Simulation summary

scandium sesquisulfide (Sc₂S₃) in C2/c, (010) surface plane, t_film = 21.7 Å; r2SCAN; electron affinity: 4.39 eV
Mo1 Ta2 in I4/mmm, (110) surface plane, t_film = 6.8 Å; r2SCAN; surface formation energy: 2.82 J m⁻²
YScO3 in Pnma; r2SCAN; ΔEf: -3.87 eV/atom
Ge1 Ta1 Ti1 in P31m, neutral Vac_{Ti} defect, 27 atoms per supercell, pure elements as reference; OFR2 (remark: doubtful: it includes the strain energy of another functional's geometry); defect formation enthalpy ΔHf: 1.30 eV
Au1 Ga1 Mg2 Sr1 in I4mm, (100) surface plane, t_film = 6.6 Å; optB88-vdW; DOS within ~0.2 eV of EF: 0.616 states/eV per atom
Mo5Se9Te in Cm, sheet, 2 layers; rev-vdW-DF2 (remark: doubtful); ionization potential (IP): 5.49 eV
As1 Li1 S1 Se1 in Cm, (010) surface plane, t_film = 13.2 Å; LDA; ionization potential (IP): 5.40 eV
Al2 C3 Ta2 Ti3 in R3m, Hg_{Al} defect (next to 6 Al, 3 Ta and 3 Ti), site fraction 1/8; HSE06; DOS within ~0.4 eV of EF: 0.263 states/eV per atom
magnesium germanium phosphide (MgGeP₂) in P-4m2, neutral Vac_{P} defect, 32 atoms per supercell, pure elements as reference; SCAN (remark: doubtful: it includes the strain energy of another functional's geometry); defect formation enthalpy ΔHf: 1.84 eV
In7GaAs5Sb3 in R3m; PBE0; calculated widest band gap in the vicinity of the Fermi level: 0.462 eV; calculated HOMO-LUMO gap: 0.462 eV
Al3 Co2 Ru1 in P4/mmm, neutral Vac_{Ru} defect, calculated in a cell of 24 atoms; r2SCAN; DOS within ~0.4 eV of EF: 0.380 states/eV per atom
Hf3Ta4NbC8 in Cm; r²SCAN+D3(BJ)-ATM; DOS within ~0.4 eV of EF: 0.268 states/eV per atom
Ca3 O12 Ru2 Zn5 in R32; r2SCAN (remark: doubtful: the cell and its end members may not have kept one structure); E_mix (ref. Ca₄RuO₆ and Zn₄RuO₆, both R-3c): -0.546 meV/atom
Be1 Hg3 Te5 Zn1 in Pm; PET-OMAD-S (machine-learned potential); ΔEf: -0.18 eV/atom
Cd1 In2 S2 Se2 in C2, Pb_{In} defect (site 1 of 2), site fraction 1/10; r2SCAN; substitution energy: 1.59 eV
Al1 Fe1 Ru1 Ta1 in F-43m, neutral Al_{Fe} defect, calculated in a cell of 32 atoms; HSE06 (remark: doubtful); calculated widest band gap in the vicinity of the Fermi level: 1.228 eV; total magnetic moment per cell: 0.250 μ_B; largest local spin magnetic moment μ_spin: 0.238 μ_B
Ba2UCu2S5 in C2/m, neutral Cu vacancy, 30-atom cell, from the pure elements; PBEsol; defect formation enthalpy ΔHf: 0.13 eV
Ag1 Cd2 S4 Tl1 in I-42m, Te_{S} defect, site fraction 1/16; r2SCAN; a-axis lattice constant: 5.962 Å; length of lattice vector c: 11.73 Å; average of the 4 shortest interatomic distances from the doping site: 2.794 Å; ΔV_atom/V_atom: 2.015 %
thortveitite-type indium germanate in C2/m; HISS; calculated widest band gap in the vicinity of the Fermi level: 5.122 eV; calculated HOMO-LUMO gap: 5.122 eV [lab value: band gap = 4.43 eV]
B2 Ca1 Co2 N1 in I4/mmm, P_{N} defect, site fraction 1/5; PBEsol+DMFT; largest local d moment surviving at long times in the paramagnet: 0.374 μ_B; largest instantaneous d-shell moment m_inst: 1.433 μ_B
Al1 In2 Sb3 in Pmmn, (100) surface plane, t_film = 10.0 Å; HSE06 (remark: doubtful: it includes the strain energy of another functional's geometry); surface formation energy: 0.33 J m⁻²
Al2 Cu1 Ni2 Ti1 in Amm2, (010) surface plane, t_film = 6.3 Å; r²SCAN+rVV10; DOS within ~0.2 eV of EF: 0.658 states/eV per atom
Be2SeTe in I-42d, I substituting for Se, 1 in 16; r2SCAN; a-axis lattice constant: 5.434 Å; length of lattice vector c: 10.83 Å; average of the 4 shortest interatomic distances from the doping site: 2.563 Å; ΔV_atom/V_atom: 0.949 %
Al2 Nb2 Ti1 in P4/mbm, Hf_{Ti} defect, site fraction 1/6; PBEsol; DOS within ~0.4 eV of EF: 0.750 states/eV per atom